Relaxed structures from a DFT study of interstitial B in Al4Sb3As (P-43m)

They can include metastable forms and reference structures, such as a clean host or a free molecule. Learned potentials proposed many of the starting structures, and made any amorphous part.

A periodic cell (Al24As6BSb18, charge -2, net moment 1 μB), relaxed in DD-RSH-CAM:
49
Lattice="-6.0351 -6.0351 6.0351 -6.0351 6.0351 6.0351 -6.0351 0 -12.0703" pbc="T T T"
Sb -8.942 -0.052 -9.122
Al -7.467 1.446 -7.542
Al -10.525 -1.392 -7.444
Al -10.633 4.648 -7.093
As -6.073 -0.032 -6.118
As -12.021 0.029 -5.987
Sb -8.931 2.96 -5.97
Sb -9.066 -3.035 -5.94
B -11.63 5.756 -5.554
Al -4.728 1.517 -4.741
Al -10.65 -4.754 -4.59
Al -7.445 -1.463 -4.562
Al -13.13 4.617 -4.565
Al -13.49 -1.385 -4.494
Al -10.559 1.461 -4.526
Sb -3.189 0.131 -3.211
Sb -11.998 -3.017 -3.024
Sb -8.991 0.003 -2.976
Sb -5.946 -2.964 -2.946
Sb -15.114 -0.039 -2.851
Sb -11.999 2.929 -2.866
Al -10.61 -1.42 -1.427
Al -4.428 -1.381 -1.396
Al -7.44 1.508 -1.433
Al -10.527 4.572 -1.409
Al -13.509 1.433 -1.338
As -0.96 -0.174 -0.934
Sb -9.026 -2.948 0.029
As -5.965 0.082 -0.025
As -12.032 0.004 0.091
Sb -8.958 3.054 0.097
Al -7.427 -1.33 1.418
Al -13.504 -1.426 1.534
Al -10.569 1.479 1.506
Al -4.546 1.472 1.513
Al -7.413 4.65 1.592
Sb -5.947 -2.852 2.95
Sb -12.013 -2.963 3.057
Sb -8.992 0.043 3.077
Sb -15.014 0.071 3.116
Sb -5.903 3.094 3.144
Al -7.815 -4.16 4.221
Al -7.423 1.52 4.639
Al -10.627 -1.341 4.656
Al -13.457 1.514 4.66
Sb -9.098 -2.877 6.115
As -12.046 0.079 6.135
Sb -8.921 3.086 6.162
Al -10.517 1.471 7.56

A periodic cell (Al24As6BSb18, charge -3), relaxed in DD-RSH-CAM with forces of up to 0.15 eV/Å left:
49
Lattice="-6.0351 -6.0351 6.0351 -6.0351 6.0351 6.0351 -6.0351 0 -12.0703" pbc="T T T"
Sb -8.961 -0.037 -9.115
Al -7.474 1.445 -7.533
Al -10.511 -1.398 -7.432
Al -10.694 4.699 -7.076
As -6.087 -0.056 -6.133
As -12.005 0.021 -5.977
Sb -8.951 2.973 -5.997
Sb -9.075 -3.053 -5.907
B -11.708 5.724 -5.571
Al -4.766 1.548 -4.796
Al -10.728 -4.8 -4.62
Al -7.418 -1.498 -4.537
Al -13.502 -1.372 -4.486
Al -10.552 1.476 -4.522
Al -13.153 4.645 -4.53
Sb -3.182 0.183 -3.312
Sb -12.004 -3.014 -3.022
Sb -8.98 0.001 -2.984
Sb -5.855 -2.903 -2.885
Sb -15.125 -0.046 -2.827
Sb -12.013 2.918 -2.85
Al -10.61 -1.411 -1.433
Al -7.417 1.493 -1.435
Al -10.516 4.553 -1.414
Al -4.188 -1.279 -1.335
Al -13.513 1.427 -1.313
As -1.153 -0.241 -0.943
Sb -9.012 -2.936 0.009
As -5.915 0.078 -0.041
As -12.03 -0.005 0.108
Sb -8.94 3.039 0.093
Al -7.384 -1.335 1.406
Al -13.522 -1.44 1.529
Al -10.578 1.5 1.516
Al -4.552 1.49 1.514
Al -7.404 4.661 1.587
Sb -5.942 -2.87 2.969
Sb -8.974 0.041 3.048
Sb -12.009 -2.956 3.054
Sb -15.035 0.079 3.09
Sb -5.913 3.104 3.152
Al -7.815 -4.193 4.231
Al -10.609 -1.323 4.645
Al -13.443 1.536 4.617
Al -7.412 1.497 4.644
Sb -9.096 -2.862 6.108
As -12.057 0.078 6.109
Sb -8.9 3.017 6.215
Al -10.536 1.429 7.571

A periodic cell (Al24As6BSb18, charge -1, net moment 2 μB), relaxed in DD-RSH-CAM with forces of up to 0.14 eV/Å left:
49
Lattice="-6.0351 -6.0351 6.0351 -6.0351 6.0351 6.0351 -6.0351 0 -12.0703" pbc="T T T"
Sb -8.985 0.005 -9.07
Al -7.48 1.497 -7.506
Al -10.543 -1.414 -7.429
As -6.076 0.001 -6.087
As -12.028 0.033 -5.996
Sb -8.978 3.023 -5.955
Sb -9.056 -3.04 -5.944
B -11.602 5.802 -5.548
Al -4.7 1.517 -4.701
Al -7.454 -1.451 -4.554
Al -10.587 -4.744 -4.531
Al -13.47 -1.406 -4.514
Al -10.573 1.465 -4.538
Al -13.254 4.708 -4.544
Sb -3.163 0.086 -3.179
Sb -11.994 -3.022 -3.019
Sb -5.963 -2.975 -2.961
Sb -9.002 0.018 -2.982
Sb -15.061 0.015 -2.905
Sb -11.988 3.016 -2.932
Al -10.599 -1.419 -1.429
Al -4.472 -1.413 -1.399
Al -13.481 1.491 -1.377
Al -7.449 1.504 -1.43
Al -10.537 4.605 -1.394
Al -16.616 -1.321 -1.187
Sb -9.026 -2.951 0.039
As -5.99 0.048 -0.022
As -12.03 0.025 0.056
Sb -8.981 3.049 0.082
Al -13.485 -1.404 1.525
Al -7.441 -1.351 1.453
Al -10.573 1.473 1.499
Al -4.574 1.452 1.483
Al -7.415 4.62 1.559
Sb -5.959 -2.898 2.986
Sb -12.019 -2.964 3.057
Sb -14.98 0.059 3.144
Sb -8.994 0.057 3.085
Sb -5.895 3.075 3.111
Al -7.762 -4.26 4.3
Al -10.605 -1.363 4.646
Al -7.425 1.538 4.642
Al -13.443 1.521 4.677
As -6.956 5.648 5.095
Sb -9.08 -2.916 6.118
As -12.041 0.05 6.122
Sb -8.956 3.077 6.17
Al -10.549 1.462 7.542

A periodic cell (Al24As6BSb18, atomic moments summing to 0.3 μB), relaxed in r2SCAN+rVV10:
49
Lattice="-6.0351 -6.0351 6.0351 -6.0351 6.0351 6.0351 -6.0351 0 -12.0703" pbc="T T T"
Sb -9.05 -0.034 -9.013
Al -7.375 1.493 -7.599
Al -10.609 -1.473 -7.373
As -6.04 0.074 -6.067
As -12.051 0.044 -6.022
Sb -8.986 3.052 -6.05
Sb -9.092 -3.039 -5.833
Al -13.39 -1.462 -4.56
Al -7.443 -1.385 -4.6
Al -10.592 1.485 -4.581
Al -4.638 1.544 -4.637
Al -11.6 -5.522 -4.476
B -10.164 -4.109 -4.151
Sb -3.102 0.041 -3.098
Sb -6.016 -2.957 -3
Sb -11.77 -2.917 -2.975
Sb -15.005 -0.018 -2.987
Sb -9.003 0.058 -3.015
Sb -12.088 3.052 -2.999
Al -10.634 4.755 -1.554
Al -4.574 -1.416 -1.446
Al -13.537 1.489 -1.356
Al -7.457 1.512 -1.444
Al -10.538 -1.283 -1.322
Sb -9.089 3.1 -0.08
Sb -9.001 -2.96 0.036
As -6.025 0.024 -0.018
As -12.043 0.1 0.068
Al -4.557 1.402 1.425
Al -7.53 4.591 1.435
Al -7.421 -1.419 1.479
Al -13.555 -1.311 1.465
Al -10.582 1.539 1.479
Sb -6.054 2.962 2.925
Sb -12.092 -2.92 3.015
Sb -9.017 0.026 3.022
Sb -15.027 0.299 3.045
Sb -5.982 -3.012 3.057
Al -7.581 -4.552 4.477
Al -4.545 4.475 4.467
Al -10.581 -1.425 4.608
Al -7.47 1.472 4.592
Al -13.391 1.516 4.705
As -6.431 5.624 5.579
Sb -9.158 2.925 6.021
Sb -8.999 -3.005 6.08
As -12.042 -0.033 6.099
Al -10.619 1.377 7.541
Al -7.616 4.466 7.469
